Simulation summary

LDA gives Ba4Mg3Cd (Im-3m) (remark: doubtful: it includes the strain energy of another functional's geometry) a ΔH_mix relative to BaMg (Pmma) and BaCd (Pmma) of 4.590 meV atom⁻¹.